Relaxed structures from a DFT study of the recoil ejection of O from the surface of initially bare TiN(100), then modified (added O: 22.4 per nm²)

They can include metastable forms, forms that only their symmetry keeps from distorting, and reference structures, such as a clean host or a free molecule. Many lattices were held, and may come from another functional. Learned potentials proposed many of the starting structures, and made any amorphous part.

A slab (32 N, 16 O and 32 Ti atoms), relaxed in r2SCAN with the first 32 atoms held:
80
Lattice="8.4487 0 0 0 8.4487 0 0 0 24.2" pbc="T T F"
N 0 0 2
Ti 2.112 0 2
N 4.224 0 2
Ti 6.337 0 2
Ti 0 2.112 2
N 2.112 2.112 2
Ti 4.224 2.112 2
N 6.337 2.112 2
N 0 4.224 2
Ti 2.112 4.224 2
N 4.224 4.224 2
Ti 6.337 4.224 2
Ti 0 6.337 2
N 2.112 6.337 2
Ti 4.224 6.337 2
N 6.337 6.337 2
Ti 0 0 4.112
N 2.112 0 4.112
Ti 4.224 0 4.112
N 6.337 0 4.112
N 0 2.112 4.112
Ti 2.112 2.112 4.112
N 4.224 2.112 4.112
Ti 6.337 2.112 4.112
Ti 0 4.224 4.112
N 2.112 4.224 4.112
Ti 4.224 4.224 4.112
N 6.337 4.224 4.112
N 0 6.337 4.112
Ti 2.112 6.337 4.112
N 4.224 6.337 4.112
Ti 6.337 6.337 4.112
N 4.205 0.02 6.181
N 2.13 2.095 6.182
N 6.32 2.128 6.19
N 4.24 4.209 6.191
N 8.429 4.244 6.181
N 6.354 6.319 6.182
N 2.096 6.352 6.191
N 0.016 8.433 6.19
Ti 0 2.114 6.264
Ti 2.11 4.223 6.261
Ti 4.225 6.339 6.26
Ti 6.335 8.447 6.264
Ti 2.112 0.002 6.431
Ti 4.225 2.112 6.43
Ti 6.337 4.226 6.43
Ti 0 6.337 6.431
O 2.115 0.01 8.336
N 0.021 2.139 8.263
O 4.221 2.106 8.336
N 2.073 4.192 8.261
O 6.342 4.231 8.336
O 8.443 6.333 8.337
N 4.254 6.374 8.261
N 6.309 8.424 8.262
N 0.038 2.155 9.419
N 2.052 4.171 9.415
N 4.276 6.394 9.415
N 6.292 8.408 9.418
Ti 2.11 0.003 10.086
Ti 4.225 2.112 10.086
Ti 6.335 4.227 10.086
Ti 0 6.336 10.086
O 3.991 0.232 10.616
O 2.341 1.885 10.606
O 6.115 2.335 10.589
O 4.439 4.009 10.57
O 8.215 4.457 10.617
O 6.565 6.109 10.606
O 1.898 6.553 10.57
O 0.222 8.226 10.59
Ti 7.393 1.057 11.211
Ti 1.055 3.169 11.199
Ti 3.168 5.281 11.211
Ti 5.28 7.394 11.198
O 6.34 0.003 12.235
O -0.001 2.107 12.235
O 2.118 4.228 12.234
O 4.223 6.33 12.234
